Computed values

La2Al3Sn3 (space group Pmmm, #47) by r²SCAN -> calculated band gap including spin-orbit coupling 0.00 eV
Cs2Rb4Zn2O5 (space group C2/m, #12) by r²SCAN -> [101] hole mass 12 m₀, mh* (∥ b) 14 m₀, hole eff. mass (2° from [10−1]) 41 m₀
Ca6TeSe5 (space group C2/m, #12) by r²SCAN+rVV10 -> compression modulus 51 GPa
Sc3Mg2Rh (space group Cmmm, #65) by r²SCAN -> atomic volume 20.8 Å3/atom
KYCuBr6 (space group C2, #5) by r²SCAN+rVV10 -> spacing between the uppermost valence band and the next one of like spin 0.03 eV
Cu3Co3Te8 (space group R-3m, #166) by r²SCAN -> tellurium 5p occupation number per atom 4.3, centroid of the occupied Te 5p PDOS (EF = 0) -3.51 eV
Ca3Rh2As4 (space group C2/m, #12) by r²SCAN -> rhodium 4d occupation number per atom 8.4, centroid of the occupied Rh 4d PDOS (EF = 0) -3.10 eV, arsenic 4s occupation number per atom 1.7, centroid of the occupied As 4s PDOS (EF = 0) -11.43 eV, arsenic 4p occupation number per atom 4.0, centroid of the occupied As 4p PDOS (EF = 0) -3.44 eV
TaNb5Ir2 (space group P-4m2, #115) by r²SCAN -> formation enthalpy -0.50 eV/atom
Sr3In8Ge3 (space group Immm, #71) by r²SCAN -> hyperbolic window width 0.00 eV, ⟨ε2^inter⟩ (800–2500 nm) 55
La6NiTe5 (space group C2/m, #12) by r²SCAN+rVV10 -> atomic volume 32.7 Å3/atom
WRh2Ir (space group Cmcm, #63) by r²SCAN -> unscreened intraband plasma energy 4.69 eV, smallest principal value of unscreened ħω_p 4.21 eV, total solar absorptance of an opaque surface 38 %, VLT (10 nm film) 8 %, hyperbolic window width 0.00 eV, ⟨ε2^inter⟩ (800–2500 nm) 39
Rh2Pt8Sb (space group C2/m, #12) by r²SCAN -> plasma frequency ωp 3.50 eV, RMS Fermi velocity 2.61 ×10⁵ m/s, ρλ 12.1 ×10⁻¹⁶ Ω m², smallest principal plasma frequency 3.21 eV, largest principal plasma frequency 3.87 eV, product of bulk resistivity and mean free path (ρ0λ) along the optimal axis 9.58 ×10⁻¹⁶ Ω m²